[N12] PbCd2Te3 (P3m1, No. 156) (remark: doubtful): hole mass (harmonic mean over directions) = 0.876 m_e
[r²SCAN+D3(BJ)] RbF5 (I41/amd, No. 141): hole mass (harmonic mean over directions) = 0.548 m_e
[DFT-LDA] SiH8 (I-4m2, No. 119), at 1 GPa: hole mass (harmonic mean over directions) = 1.238 m_e
[r2SCAN meta-GGA] Cd2GeSe4 (I-42m, No. 121): hole mass (harmonic mean over directions) = 0.766 m_e, energy relative to the Aem2 structure = -69.62 meV/atom